formula	space group	system	method	remark	result
Pd13In3	Amm2	Ga substituting for In (next to 1 In and 11 Pd), 1 in 6	r2SCAN+D3(BJ)	-	average DOS within approximately ±0.4 eV of the Fermi level 0.757 states/eV per atom
MgPd14Sb	P4/mmm	In substituting for Pd (site 1 of 5), 1 in 28	r2SCAN+SOC	-	average DOS within approximately ±0.4 eV of the Fermi level 0.961 states/eV per atom
As4CaNi6	P-6m2	-	rMS-RPBEl	-	average DOS within approximately ±0.4 eV of the Fermi level 0.577 states/eV per atom
IrCuIn4	Fmmm	-	HSE	-	average DOS within approximately ±0.4 eV of the Fermi level 0.421 states/eV per atom
C6HfNb3Ta2	P3m1	neutral vacant Ta site (site 2 of 2), 48-atom host supercell	r²SCAN	-	average DOS within approximately ±0.4 eV of the Fermi level 0.290 states/eV per atom
GaSbSn2	I-42d	Pb incorporated on the Ga sublattice, 1 out of 8	r²SCAN	-	average DOS within approximately ±0.4 eV of the Fermi level 0.192 states/eV per atom
Ga3Al5N7As	Cm	neutral Ga vacancy (site 1 of 3), 32-atom cell	revTPSS	-	average DOS within approximately ±0.4 eV of the Fermi level 0.057 states/eV per atom
Au4BaPd2	I4/mmm	neutral Au-on-Ba antisite defect, 28-atom host supercell	GGA-PBEsol	doubtful	average DOS within approximately ±0.4 eV of the Fermi level 0.451 states/eV per atom
Cu3Au-type Ir3Ti	-	Mo incorporated on the Ir sublattice, 1 out of 24	HSE	-	average DOS within approximately ±0.4 eV of the Fermi level 0.504 states/eV per atom
Cu2MnNi	I4/mmm	Fe incorporated on the Mn sublattice, 1 out of 9	r2SCAN+rVV10	-	average DOS within approximately ±0.4 eV of the Fermi level 0.419 states/eV per atom; spin polarization near the Fermi level -24.72 %; net μ_spin per cell 38.71 μ_B; largest local magnetic moment (spin contribution) 3.804 μ_B
Al2Cu9Ge	P4/mmm	Sb incorporated on the Ge sublattice, 1 out of 4	r²SCAN	-	average DOS within approximately ±0.4 eV of the Fermi level 0.290 states/eV per atom
AuBaGe2Pd	Cmme	K incorporated on the Ba sublattice, 1 out of 6	r2SCAN+SOC	-	average DOS within approximately ±0.4 eV of the Fermi level 0.475 states/eV per atom